Within DFT-HSE06, trigonal Lu2O2(CN2) in P-3m1, No. 164 is found to have a net moment of 0.00 μB/atom. Within r2SCAN+rVV10, cubic perovskite RbUO3 is found to have a net moment of 0.00 μB/atom. tetragonal barium palladium platinum antimonide (BaPdPtSb2) in P4/nmm, No. 129 was studied in DFT-r2SCAN, where its net moment equals 0.00 μB/atom. Within DFT-r2SCAN, tetragonal Er-Cu-Ga compound ErCu2Ga2 in I4/mmm, No. 139 (remark: 4f moments left out) is found to have a net moment of 0.00 μB/atom.